Task: estimate the rev-vdW-DF2 result for the decomposition of surface-bound MoOCl₃ to surface-bound MoCl₃ and O on Mo(110) with 10.7 coadsorbed CO per nm² (periodic surface cell of 1.12 square nanometres) (remark: this method missed its lab check on clean surfaces' barriers; an adsorbed state may be short-lived; it may split as it lands; the saddle has no imaginary mode on a rigid slab; an earlier saddle may be higher).
Answer: transition-state energy relative to the adsorbed reactant 0.00 eV

Task: estimate the RPBE//rev-vdW-DF2 result for the reaction HfCp(NH)Cl* → HfCpNCl* + H* on Hf/N-terminated HfN(100) (remark: the barrier may be too low, as DFT didn't follow the whole path).
Answer: transition-state energy relative to the adsorbed reactant 1.54 eV

Q: What does RPBE//rev-vdW-DF2 give for the reaction RhCl(PF3)2* → Rh(PF3)2* + Cl* on Rh(100) (remark: a bond is so stretched that an adsorbate may be little more than its pieces; it probably has a faster way to split)?
A: The transition-state energy relative to the adsorbed reactant is 0.21 eV.

Q: What does optB88-vdW//rev-vdW-DF2 give for the reaction Ir(C2H4)2(acac)* → Ir(C2H4)2* + acac* on Ir(111) precovered with 23.0 B per nm² (1.61 nm² cell, acac: acetylacetonate) (remark: the same calculation in rev-vdW-DF2 missed its lab check on clean surfaces' barriers; the layer has a lower arrangement that the search missed; the barrier may be too high, as the path starts above the reactants' lowest state; the search may have missed a lower arrangement of the layer; the saddle is mainly another motion than the bond's breaking)?
A: The transition-state energy relative to the adsorbed reactant is 0.68 eV and the saddle-point energy with respect to the gaseous reactant is -2.07 eV.